Compound, Symmetry, Case, Theory, Remark, Result
(CH3)2NNH2 on Ru(0001) with 9.8 preadsorbed NH per nm², -, supercell area of 1.02 nm², optB88-vdW//rev-vdW-DF2, the same calculation in rev-vdW-DF2 missed its lab check on clean surfaces; it binds differently on the clean surface, coverage-induced change in adsorption energy from the clean surface (positive if weaker) 1.06 eV
"layered hexagonal phase of ZnO with a manganese cation fraction of 25%, constrained to stay flat", -, "zero external stress, random alloy modelled by one Zn36Mn12O48 SQS", DFT-LDA, not checked against measurements, unit-cell edge length a 3.420 Å; unit-cell parameter c 4.391 Å
reaction Al(MeCp)Cl* → AlCl* + (MeCp)* on Al-terminated D023-ZrAl3(110), -, -, optB88-vdW//rev-vdW-DF2, this method puts whole depositions too far uphill, "reaction energy relative to isolated adsorbed species, without coadsorbate interactions 0.26 eV"
wurtzite GaN, No. 186, "Mn–Cd complex (MnGa–CdGa), charge state 0, total spin 3/2, point group approx. Cs", PBEsol on HSE06 geometries, -, net unpaired spin on all cadmium atoms combined 0.00 electrons; net unpaired spin on all gallium atoms combined 0.14 electrons; net unpaired spin on all manganese atoms combined 2.69 electrons; net unpaired spin on all nitrogen atoms combined 0.17 electrons